compound	space group	system	functional	remark	result
Ta2NbAsP2	No. 38	-	vdW-DF2	doubtful: it includes the strain energy of another functional's geometry	energy of formation -0.5 eV/atom
SrW4O12	No. 229	-	DFT-LDA	-	density of states within about 0.4 eV of the Fermi level 0.138 states/eV per atom
Ba2Mg4Sn3Ge	No. 21	Cd-on-Mg substitution (CdMg) (site 3 of 3), 1 in 12	DFT (r2SCAN)	-	lattice constant a 6.844 Å; lattice constant b 6.881 Å; lattice constant c 12.05 Å; mean distance from the doped site to its 5 nearest neighbours 2.873 Å; change in volume per atom 0.167 %
Mo3VS7Te	Pm	-	HSE06+D3(BJ)	-	density of states within about 0.4 eV of the Fermi level 0.247 states/eV per atom
Pd13Tl9	No. 164	neutral Pd self-interstitial (Pd_i), 44-atom cell	BEEF-vdW	-	density of states within about 0.4 eV of the Fermi level 0.374 states/eV per atom
Ca3Pt2In3	No. 157	-	DFT (PBEsol)	-	density of states within about 0.4 eV of the Fermi level 0.544 states/eV per atom
CaNi2Ga2	No. 139	neutral vacant Ca site (VCa), 25-atom cell	BEEF-vdW	-	density of states within about 0.4 eV of the Fermi level 0.598 states/eV per atom
Ti3WZn2	P4/mmm	Hg substituting for Zn, 1 in 8	r2SCAN+rVV10	-	substitution energy 0.2 eV